Simulation summary

the study of doping limits (r2SCAN, against HSE06's band edges) run on dimagnesium tricarbide (Mg₂C₃) (space group No. 58) finished: CBM energy minus n-type Fermi-level pinning energy = -0.35 eV, p-type doping limit relative to the valence band maximum = 0.44 eV